We ran r2SCAN on a Ga atom (bonded to 5 O; to 4 O without the defect; 3.93 Å from the defect) at interstitial H (charge -1; as a hydroxyl; nearest metals Zn at 2.2 Å, Ga at 2.4 Å, Ga at 2.6 Å, In at 2.7 Å and Ga at 3.1 Å) in am-InGaZnO4 (remark: not checked against measurements; a learned potential made the glass; the structure isn't a minimum in HSE06; metals trap two of the electrons, and in HSE06 such forms are almost never as stable as charge +1; includes a lasting rearrangement of the glass; without the cell's charged background, about 0.2 eV higher per unit of positive charge; with the core hole its sign may differ) and found that its Ga 1s binding energy shift in the initial-state approximation, relative to the Ga mean in the pristine film is 0.17 eV and its initial-state ΔBE(Ga 1s) vs. the same atom without the defect is -0.21 eV.